| crystal | symmetry | system | theory | remark | net magnetic moment of the simulation cell (spin only) [μ_B] | largest on-site spin moment [μ_B] |
|---|---|---|---|---|---|---|
| alpha-TiCl$_{3}$ | - | Cd$_{\mathrm{Ti}}$, 25% Cd | HSE03 | - | 2 | 0.822 |
| CdSnO$_{3}$ | C2/m | V$_{\mathrm{Cd}}^{0}$, 30-atom cell | WC | - | 2 | 0.423 |
| KCl | - | V$_{\mathrm{Cl}}^{0}$, 32-atom cell | PBE | - | 1 | 0.010 |
| Ta$_{3}$NbO$_{10}$ | Pm | V$_{\mathrm{O}}^{0}$ (site 2 of 10), 28-atom cell | PBE | doubtful: the moment doesn't fit the electron count, so bands are partly filled on this k-mesh | 0.666 | 0.052 |